DFT results

Sc7HfV7O28(CO4) (Fmm2); r2SCAN; shear modulus: 61 GPa; Young's modulus: 164 GPa